Calculations on SnGeMnTe4 [Cm] with MACE-MPA-0 (machine-learned potential) yield a speed of sound (shear waves, polycrystal) of 1.273 km/s and a Debye characteristic temperature from elastic data of 138.4 K.
With HSE06 hybrid DFT, we obtain for Sc2CrN3 [I4/mmm] (remark: not the ground state; doubtful) a computed band gap of 0.70 eV.
Calculations on Cu2GaAlO4 [I-4] with r2SCAN meta-GGA yield a formation energy per atom of -1.70 eV atom⁻¹.
Calculations on CoNi2IrAl4 [Pmmm] with SevenNet-l3i5 (machine-learned potential) yield a mean atomic volume of 12.5 A^3/atom.
Calculations on CsZnSb [P6_3/mmc] with DFT (PBEsol) yield a computed band gap of 0.49 eV.
Calculations on BaMnSb [P4/nmm] with r2SCAN meta-GGA (remark: not the ground state) yield a stiffness matrix element C13 of 28.71 GPa, a stiffness matrix element C33 of 50.16 GPa, a stiffness matrix element C44 of 15.90 GPa, a largest atomic spin magnetic moment of 4.216 μ_B, a polycrystalline Poisson's ratio ν (Hill average) of 0.283 and an aggregate compressional wave velocity VP of 3.380 km/s.
Calculations on Li2YScS4 [P2/m] with PET-OMat-S (machine-learned potential) yield a mean atomic volume of 19.2 A^3/atom.
With r2SCAN meta-GGA, we obtain for alpha-tungsten(VI) oxide [P4/ncc] (biaxial ε∥ = +2%, (001) plane) (remark: doubtful: the cell's symmetry or starting geometry may have kept it from a lower structure) a largest normal-mode wavenumber at the simulation cell's Brillouin-zone center of 1079 cm-1 and a mean in-plane stress (negative in compression) of 2.172 GPa.